At the r2SCAN+rVV10 level, CsK2Au3Bi2 (space group R-3m) shows a shortest Au–Bi distance of 2.76 Å, a K–K nearest-neighbor distance of 3.40 Å and a shortest Cs–Bi distance of 3.99 Å.
According to r2SCAN meta-GGA, Zr6CuAl (space group I4/mmm) has a shortest Zr–Al distance of 2.92 Å, a shortest Zr–Cu distance of 2.92 Å and a Zr–Zr nearest-neighbor distance of 3.18 Å.
At the r2SCAN meta-GGA level, Sr2PuHfO6 (space group C2/m) shows a shortest Hf–O distance of 2.08 Å, a shortest Pu–O distance of 2.22 Å and a shortest Sr–O distance of 2.52 Å.
At the r2SCAN meta-GGA level, ScMgCu2Ga2 (space group P-3m1) shows a shortest Cu–Ga distance of 2.45 Å, a shortest Sc–Ga distance of 2.86 Å and a shortest Mg–Cu distance of 2.92 Å.
According to r2SCAN meta-GGA, Rb2K5Au5O2 (space group Immm) has a shortest Au–O distance of 2.01 Å, a shortest K–O distance of 2.53 Å, a shortest Rb–O distance of 2.79 Å and a shortest K–Au distance of 3.29 Å.
At the r2SCAN+rVV10 level, C20H28N4NiO14 (space group P-1) shows a shortest H–O distance of 0.98 Å, a shortest N–H distance of 1.02 Å, a shortest H–C distance of 1.08 Å, a shortest C–O distance of 1.25 Å, a shortest N–C distance of 1.33 Å and a C–C nearest-neighbor distance of 1.36 Å.
At the r2SCAN meta-GGA level, Mg3Ag4Ga (space group I4/mmm) shows a shortest Ag–Ga distance of 2.81 Å and a shortest Mg–Ag distance of 2.81 Å.
According to r2SCAN meta-GGA, Sc10PdAg3 (space group P6_3/mmc) has a shortest Sc–Pd distance of 2.63 Å and a shortest Sc–Ag distance of 2.86 Å.